- O vacancy with 2 La substituting for 2 neighboring Hf near the a-HfO2/a-SiO2 interface, 2.7 Å from interface 1 on the amorphous HfO2 side: r2SCAN (remark: one site in one model; the glass itself may hold the carrier; includes a wider rearrangement of the stack; involves a charge at which the stack's own anions bond to each other; the same calculation in HSE06 missed its lab check) trap energy ET − EV for the +2/0 transition, with respect to the a-HfO2 valence band 0.49 eV
- unpassivated MgO(100) surface, reaction Si2Cl6 → SiCl3* + SiCl3* (dissociative adsorption; SiCl3 = trichlorosilyl), 1.41 nm² supercell: r2SCAN+rVV10 (remark: not checked against measurements; that state lies past the path's highest saddle) reactant adsorption energy (negative if bound) -1.79 eV
- the aqueous cleavage of the Si-O bond of Si(OSi(OH)3)2(OH)-OSi(OH)3 (a cluster model of SiO2) by H3PO4, 3 further explicit waters, etchant at 1 mol/L, associative path: ωB97M-V/SMD//B3LYP-D4 (remark: this method missed its lab check) reactant complex (RC) electronic energy relative to infinitely separated reactants -68.5 kJ mol⁻¹, ΔE‡_el (separated reactants → TS1, Si-O bond formation) -27.0 kJ mol⁻¹, relative electronic energy of the first intermediate (adduct, separated reactants = 0) -35.4 kJ mol⁻¹, relative electronic energy of TS2 (H transfer, separated reactants as zero) -13.7 kJ mol⁻¹, Eel(INT2, adduct) − Eel(separated reactants) -29.0 kJ mol⁻¹, electronic energy ΔE of the third TS (rupture of the Si–O bond) measured from the isolated reactants -28.0 kJ mol⁻¹
- bare (0001) surface of hexagonal La2O3, band of the Hf-Cl stretch of Cl bonded to Hf (mixed with the La-O stretch of O bonded to Hf and two La; one mode per cell) at the reacting site after the step HfCl4 → HfCl3* + Cl*, 1.2 nm² surface cell: PBEsol (remark: not checked against measurements; other bonds also changed, which the equation doesn't show; the product may have lower forms) surface-normal component of the infrared intensity per cell 52 km/mol
- HfO2 (space group Pca21), Sc on Hf's site, charge 0, spin 1/2, about C1 symmetry, nucleus: O with 2 Hf at 2.02 to 2.11 Å and 1 Sc at 2.16 Å, 2.68 Å from the atom with the most spin: HSE06 (remark: a lower, rearranged state exists; the electron may be partly the host's own) ¹⁷O principal hyperfine coupling constant (smallest in magnitude) 1.18 MHz, ¹⁷O principal hyperfine coupling constant (middle by magnitude) 1.41 MHz, oxygen-17 hyperfine interaction tensor eigenvalue farthest from zero -19.4 MHz, core spin-polarisation contribution to A_iso(¹⁷O) 5.64 MHz
- cubic diamond (C), Be_C–V_C pair, net charge -1, electron spin 1/2, roughly Cs local symmetry: r2SCAN on HSE06 geometries sum of Be atomic spin populations -0.02 electrons, sum of C atomic spin populations 1.02 electrons
- P42/nmc ZrO2 with 1.56% of the anion sites occupied by N and 1.56% by Cl, no external stress, supercell composition Zr32O62NCl: r2SCAN+rVV10 (remark: the tetragonal cell is distorted, and is tetragonal only on average) Born effective charge Z* of Zr (average) 5.40 e, Born effective charge Z* of O (average) -2.71 e, Born effective charge Z* of N (average) -3.36 e, Born effective charge Z* of Cl (average) -1.26 e
- V2AlC (space group P63/mmc), Sc migration by the vacancy mechanism, on Al's site, paired with a vacancy of Al: RPBE on r2SCAN geometries (remark: the same calculation in r2SCAN missed its lab check; an upper bound) Ea for diffusion at constant cv 0.83 eV
- reaction SiH2SiH2* → 2 SiH2* on Sc/Si-terminated ScSi(010) (axes c < a < b): r2SCAN+rVV10//rev-vdW-DF2 (remark: not checked against measurements) reaction energy with each species adsorbed separately 0.05 eV
- decomposition of TiI4* to TiI3* + I* over aluminum-terminated Al3Ti(110) with preadsorbed hydrogen (17.1 atoms/nm²), supercell area of 1.4 nm²: rev-vdW-DF2 (remark: this method missed its lab check on clean surfaces' barriers; the surface itself rearranges; the layer rearranges into a higher form than its reference, and a lower one may exist; an adsorbed state may be short-lived; it may split as it lands; the search may have missed a lower arrangement of the layer) ETS − EIS, with the adsorbed reactant as initial state 0.16 eV
- bare Al(111), ordered monolayer of the carboxylic acid C9H18O2 (R-COOH → RCOO* + ½ H2, R = octyl), 4.84 molecules per nm², 1 per cell: optB88-vdW on rev-vdW-DF2 geometries (remark: not checked against measurements; a thicker slab binds a little more weakly) reaction energy per molecule relative to the uncoated surface and gas-phase molecules (negative = favorable) -2.74 eV
- the reaction Ru(hfac)2(CO)2* → Ru(hfac)(CO)2* + hfac* on Ru(0001), hfac: hexafluoroacetylacetonate: RPBE//rev-vdW-DF2 (remark: the saddle is mainly another motion than the bond's breaking; the top lies below the separated reactants or products) apparent activation energy relative to the gas-phase reactant 1.00 eV
- a-InZnO (In:Zn = 5:1), O atom (bonded to 3 In and 1 Zn; 2.65 Å from the defect) at an O vacancy holding two H (charge +2; as one H on metal and a hydroxyl; the missing O was bonded to 2 In and 1 Zn; nearest metals Zn at 1.9 Å, In at 2.3 Å, In at 2.5 Å, Zn at 2.7 Å and In at 3.4 Å): HSE06 on r2SCAN geometries (remark: such values missed their lab check; a learned potential made the glass) ¹⁷O quadrupolar coupling constant C_Q 2.33 MHz
- alpha-quartz GeO2 (space group P3121), F on O's site next to a vacancy of O, charge -1, atom: F with 2 Ge at 2.05 to 2.07 Å and 2 O at 2.65 to 2.66 Å, part of the defect: r2SCAN (remark: the vacancy's electrons may be shared out unevenly) ground-state Bader charge of F -0.81 e
- tetragonal (P42/nmc) phase of HfO2 doped with La on 6.25% of cation sites, with 1.56% of the O sites vacant for charge compensation, epitaxially strained to the (111) plane of the polar phase at -1% biaxial strain, in its own lowest-energy orientation, single Hf30La2O63 SQS: r2SCAN (remark: the same calculation in r2SCAN+rVV10 missed its lab check; the tetragonal cell is distorted, and is tetragonal only on average) energy referenced to the polar Pca21 film 28.6 meV per formula unit
- gaseous AlH(NEt2), name: (diethylamido)hydridoaluminium: binary-encounter-Bethe (BEB) theory on Hartree-Fock orbitals with an ωB97M-V threshold (remark: this method missed its lab check) maximum total electron-impact ionization cross section 16.6 Å²